a-InGaZnO (In:Ga:Zn = 3:1:2), O atom (bonded to 2 In and 2 Zn; 3.52 Å from the defect) at an O vacancy holding two H (charge +2; as one H on metal and a hydroxyl; the missing O was bonded to 4 In; nearest metals In at 2.1 Å, In at 2.3 Å, In at 2.3 Å, In at 2.6 Å and Ga at 3.5 Å); LAK on r²SCAN geometries (remark: such values missed their lab check; a learned potential made the glass); quadrupole coupling C_Q of ¹⁷O: 1.22 MHz
amorphous In-Ga oxide (In:Ga = 1:5), O atom (bonded to 3 Ga; 2.77 Å from the defect) at an O vacancy (charge 0; the missing O was bonded to 4 Ga; nearest metals Ga at 1.9 Å, Ga at 1.9 Å, Ga at 2.4 Å, Ga at 2.8 Å and Ga at 3.1 Å); HSE06 on r²SCAN geometries (remark: such values missed their lab check; a learned potential made the glass; includes a lasting rearrangement of the glass); quadrupole coupling C_Q of ¹⁷O: 5.87 MHz
amorphous GaZnO_x (Ga/Zn = 1/2), O atom (neighbours Zn at 1.95 Å (which has 4 O), Zn at 1.98 Å (3 O), Ga at 2.00 Å (4 O), Zn at 2.10 Å (4 O); 2.28 Å from the defect) at an O vacancy (charge 0; the missing O was bonded to 2 Ga and 2 Zn; nearest metals Ga at 1.5 Å, Zn at 1.5 Å, Ga at 1.9 Å, Zn at 2.9 Å and Ga at 3.5 Å); LAK on r²SCAN geometries (remark: such values missed their lab check; a learned potential made the glass); quadrupole coupling C_Q of ¹⁷O: -3.78 MHz; field-gradient asymmetry η: 0.20
amorphous GaZnO_x (Ga/Zn = 5/1), O atom (bonded to 3 Ga; 2.36 Å from the defect) at interstitial H (charge -1; as a hydroxyl; nearest metals Ga at 2.4 Å, Ga at 2.6 Å, Ga at 2.7 Å, Zn at 3.0 Å and Ga at 3.2 Å); LAK on r²SCAN geometries (remark: such values missed their lab check; a learned potential made the glass; metals trap two of the electrons); quadrupole coupling C_Q of ¹⁷O: 5.56 MHz
amorphous InGaO_x (In/Ga = 3/1), O atom (bonded to 3 In and 1 Ga; 3.43 Å from the defect) at interstitial H (charge -1; as a hydroxyl; nearest metals Ga at 2.3 Å, In at 2.7 Å, In at 2.8 Å, In at 2.9 Å and In at 3.1 Å); LAK on r²SCAN geometries (remark: such values missed their lab check; a learned potential made the glass; metals trap two of the electrons, and in HSE06 such forms are almost never as stable as charge +1; includes a lasting rearrangement of the glass); quadrupole coupling C_Q of ¹⁷O: 2.25 MHz
amorphous In2O3 (a-In2O3), O atom (bonded to 3 In at 1.99 to 2.11 Å), defect-free, melt-quenched sample 7; HSE06 on r²SCAN geometries (remark: such values missed their lab check; a learned potential made the glass); quadrupole coupling C_Q of ¹⁷O: 5.94 MHz
amorphous InGaO_x (In/Ga = 1/1), O atom (bonded to 2 In and 1 Ga at 1.79 to 2.12 Å), defect-free, melt-quenched sample 5; HSE06 on r²SCAN geometries (remark: such values missed their lab check; a learned potential made the glass); quadrupole coupling C_Q of ¹⁷O: 5.87 MHz
amorphous InGaO_x (In/Ga = 2/1), O atom (bonded to 3 In and 1 Ga; 2.91 Å from the defect) at interstitial H (charge -1; as H on metal; nearest metals Ga at 1.7 Å, In at 1.9 Å, Ga at 3.0 Å, In at 3.2 Å and In at 3.4 Å); HSE06 on r²SCAN geometries (remark: such values missed their lab check; a learned potential made the glass; the structure isn't a minimum in HSE06; usually not the lowest form at this charge); quadrupole coupling C_Q of ¹⁷O: -1.89 MHz